| compound | symmetry | system | lab value | method | remark | surface energy σ [J m-2] |
|---|---|---|---|---|---|---|
| germanium dioxide (100) | P4$_{3}$2$_{1}$2, No. 96 | 10.0 Å thick | - | PW91 | doubtful: it includes the strain energy of another functional's geometry | 0.5 |
| TaNb$_{3}$AsP$_{3}$ (010) | Cm, No. 8 | 6.7 Å thick | - | PET-OMat-S (machine-learned potential) | - | 2.4 |
| Nb$_{3}$V (100) | Pmma, No. 51 | 9.6 Å thick | - | r2SCAN | doubtful: it includes the strain energy of another functional's geometry | 2.4 |
| B4 magnesium oxide (11$\bar{2}$0) | - | 9.9 Å thick | MgO (Fm-3m): surface energy 1.2 J/m² (single crystal, solid-vapour) | r2SCAN+D4 | - | 1.6 |
| palladium (111) | Fm$\bar{3}$m, No. 225 | 6.7 Å thick | Pd (fcc, Fm-3m): mean surface energy 2.1 J/m² | r2SCAN | doubtful: it includes the strain energy of another functional's geometry | 1.5 |
| HfZr4O10 | I4/m | (100) surface, 8.0 Å film | - | MACE-MPA-0 (machine-learned potential) | - | 2.0 |
| InAlO$_{3}$ (11$\bar{2}$0) | R3m, No. 160 | 8.2 Å thick | - | r2SCAN | doubtful: it includes the strain energy of another functional's geometry | 1.5 |
| PtNi$_{2}$ (10$\bar{1}$1) | P$\bar{3}$m1, No. 164 | 8.5 Å thick | - | SevenNet-l3i5 (machine-learned potential) | - | 2.1 |
| Bi4S3Te3 | Cm | (010) surface, 8.4 Å film | - | RPBE+D3 | doubtful: it includes the strain energy of another functional's geometry | 0.5 |
| FeB-type titanium monosilicide (010) | Pnma, No. 62 | 3.6 Å thick | - | PET-MAD-S 1.6 (machine-learned potential) | - | 2.0 |
| B20 CoGe | P213 | (001) surface, 4.6 Å film | - | PBE | doubtful: it includes the strain energy of another functional's geometry | 1.3 |
| Ni | Fm-3m | (111) surface, 10.0 Å film | Ni (Fm-3m): mean surface energy 2.28 J/m² (solid-vapor surface) | EAM (force field) | - | 1.6 |
| Si$_{2}$CGe (11$\bar{2}$0) | P3m1, No. 156 | 6.8 Å thick | - | PBEsol | - | 0.5 |
| ZnIn2 | I4/mcm | (101) surface, 8.6 Å film | - | PBE | - | 0.4 |
| chalcopyrite copper indium sulfide (110) | - | 5.9 Å thick | - | PBE | - | 0.4 |
| CaF2-type nickel disilicide (111) | - | 12.4 Å thick | - | LDA | - | 1.3 |
| Rb$_{2}$K$_{3}$Cl$_{5}$ (010) | C2/m, No. 12 | 8.0 Å thick | - | PBEsol | - | 0.2 |
| AgAuIn2O4 | P-6m2 | (11-20) surface, 6.6 Å film | - | PBE+D3 | doubtful: it includes the strain energy of another functional's geometry | 1.2 |
| zinc silicon nitride (11$\bar{2}$0) | R3m, No. 160 | 9.2 Å thick | - | optB88-vdW | doubtful: it includes the strain energy of another functional's geometry | 1.4 |
| hafnium silicate (110) | F$\bar{4}$3m, No. 216 | 8.7 Å thick | - | MACE-MPA-0+D3(BJ) (machine-learned potential) | - | 1.5 |
| Hf$_{3}$CN$_{2}$ (10$\bar{1}$0) | P$\bar{3}$m1, No. 164 | 8.4 Å thick | - | PBEsol | doubtful: it includes the strain energy of another functional's geometry | 3.0 |
| TiVO4 | Cmmm | (100) surface, 6.4 Å film | - | PET-OMat-S (machine-learned potential) | - | 0.2 |
| Ca2In | Pnma | (010) surface, 10.6 Å film | - | r2SCAN | doubtful: it includes the strain energy of another functional's geometry | 0.7 |
| YSc$_{4}$N$_{5}$ (100) | C2/m, No. 12 | 13.9 Å thick | - | PBEsol | - | 3.1 |